Calculated properties

Calculations on an In atom (neighbours O at 2.00, 2.01, 2.20, 2.21 and 2.39 Å; nearest metal Zn at 3.08 Å; 3.88 Å from the defect) at an O vacancy (charge +2; the missing O was bonded to 2 Ga and 1 Zn; nearest metals Ga at 1.9 Å, Ga at 2.0 Å, Zn at 2.7 Å, Zn at 2.8 Å and Zn at 3.2 Å) in amorphous InGaZnO4 (cooled at 3 K/ps) with LAK on r²SCAN geometries (remark: such values missed their lab check, which had only other elements; a learned potential made the glass) yield a quadrupole coupling C_Q of ¹¹⁵In of -469 MHz and a field-gradient asymmetry η of 0.16.